{"formula": "Sc2MnTiO6", "sg": "R3", "xc": "HSE", "largest atomic spin magnetic moment [Bohr magnetons]": 4.530}
{"formula": "beta-tellurium trioxide", "case": "-2.4% uniaxial strain along [0001], other dimensions held", "xc": "PET-OMAD-S (machine-learned potential)", "energy relative to the unstrained structure [meV atom⁻¹]": 4.810, "axial stress under uniaxial loading (tensile positive) [GPa]": -5.241}
{"formula": "Cs2InBiI6", "sg": "Fm-3m, no. 225", "case": "+1.5% biaxial strain in the (111) plane", "xc": "r²SCAN", "energy relative to the unstrained structure [meV atom⁻¹]": 1.050, "⟨σ_∥⟩ (tension positive) [GPa]": 0.236}
{"formula": "As2Te5", "sg": "C2/m, no. 12", "xc": "RPA@r2SCAN", "remark": "doubtful: it includes the strain energy of another functional's geometry", "ΔE_f [eV/atom]": 0.06}
{"formula": "β-silver gallium oxide", "xc": "WC", "calculated energy band gap [eV]": 0.23, "experiment": "band gap = 2.18 eV (β, cristobalite structure)"}
{"formula": "Na2MgBr2Cl2", "sg": "I4/mmm, no. 139", "xc": "GGA-PBEsol", "average electron effective mass [m_0]": 0.33}
{"formula": "LaRuSbO6", "sg": "P312, no. 149", "xc": "GGA-PBEsol", "remark": "without LO-TO splitting", "highest phonon wavenumber at q = 0 (without LO–TO splitting) [cm^-1]": 666}
{"formula": "CoPtNi2Si4", "sg": "I4mm, no. 107", "xc": "GGA-PBEsol", "bulk modulus [GPa]": 179}
{"formula": "CeRu2As2", "sg": "I4/mmm, no. 139", "case": "+1% biaxial strain in the (001) plane", "xc": "GGA-PBEsol", "atomic volume [A^3/atom]": 17.7}
{"formula": "Nb5MoSn2", "sg": "P-4m2, no. 115", "xc": "PET-OMat-S (machine-learned potential)", "lowest ω_opt(Γ) (< 0 if imaginary) [cm^-1]": 91.30}
{"formula": "BaLaFeBiO6", "sg": "Cm, no. 8", "xc": "r²SCAN", "total magnetic moment per atom [μ_B/atom]": 0.41}
{"formula": "Ti2Ga", "sg": "Cmcm, no. 63", "case": "+1.5% shear strain between [001] and [100]", "xc": "r²SCAN", "energy relative to the unstrained structure [meV atom⁻¹]": 1.118, "shear stress [GPa]": 1.456}
{"formula": "YScAu2Pb2", "sg": "P3m1", "xc": "r²SCAN", "remark": "doubtful: the average over energy may be far from the value at the Fermi level itself, and can even change the other way", "N(E) within ~0.2 eV of E_F [states/eV per atom]": 0.240}
{"formula": "B2 IrAl", "sg": "Pm-3m, no. 221", "case": "+1.5% biaxial strain in the (111) plane, other dimensions held", "xc": "PET-OMat-S (machine-learned potential)", "energy relative to the unstrained structure [meV atom⁻¹]": 9.923, "⟨σ_∥⟩ (tension positive) [GPa]": 7.420}
{"formula": "Hf5Se4", "sg": "I4/m, no. 87", "xc": "HSE", "remark": "doubtful", "N(E) within ~0.2 eV of E_F [states/eV per atom]": 0.269}
{"formula": "Rh2NiAg3", "sg": "C2/m, no. 12", "xc": "r²SCAN", "density [g/cm³]": 10.82, "mean nearest-neighbour distance [angstrom]": 2.703, "unit-cell parameter a [angstrom]": 9.460, "cell parameter along the b axis [angstrom]": 2.746, "c [angstrom]": 7.749, "interaxial angle β in the conventional cell [deg]": 116.3}
{"formula": "Rh2SiAs", "sg": "Pmc21, no. 26", "xc": "MACE-MPA-0 (machine-learned potential)", "G_H [GPa]": 83.86, "Young's modulus E in the Hill approximation [GPa]": 217.3, "Poisson's ratio (Hill)": 0.295, "speed of sound (longitudinal, polycrystalline) [km/s]": 5.824, "polycrystalline transverse sound velocity [km/s]": 3.139, "Debye temperature derived from elastic moduli [K]": 422.4}
{"formula": "CaMg2CdSe4", "sg": "Fmmm, no. 69", "xc": "MN15", "calculated energy band gap [eV]": 3.56}
{"formula": "germanium diselenide (GeSe2)", "sg": "Fdd2, no. 43", "case": "+2.4% biaxial strain in the (100) plane", "xc": "r²SCAN", "atomic volume [A^3/atom]": 31.4}
{"formula": "HgB2C8N8", "sg": "P-3m1", "case": "at 0.5 GPa", "xc": "r2SCAN+D3(BJ)", "remark": "doubtful", "orientationally averaged effective hole mass (harmonic average) [m_0]": 3.574}
{"formula": "TaNbGaC", "sg": "Pm, no. 6", "xc": "r²SCAN", "atomic volume [A^3/atom]": 14.3}
{"formula": "Zr3PtPdNiAl3", "sg": "P-62m", "xc": "MACE-MPA-0 (machine-learned potential)", "G_H [GPa]": 42.53, "Young's modulus E in the Hill approximation [GPa]": 115.3, "maximum zone-centre phonon frequency ω_max of the modelled cell [cm^-1]": 317.5, "total-energy difference E − E(ordered P-6) [meV atom⁻¹]": -0.299, "Poisson's ratio (Hill)": 0.355, "speed of sound (longitudinal, polycrystalline) [km/s]": 4.987}
{"formula": "cubic scandium trifluoride", "case": "-3% uniaxial strain along [110], other dimensions held", "xc": "r²SCAN", "calculated energy band gap [eV]": 7.36}
{"formula": "ordered Zn0.25Cd0.75S", "sg": "Pm, no. 6", "xc": "GGA-PBEsol", "atomic volume [A^3/atom]": 23.3}